| formula | space group | method | remark | ΔH_mix relative to MgY3O (Pm-3m) and MgIn3O (Pm-3m) [meV/atom] |
|---|---|---|---|---|
| tetragonal In5YMg2O2 | I4/mmm, #139 | r2SCAN+rVV10 | doubtful: it includes the strain energy of another functional's geometry | -150.4 |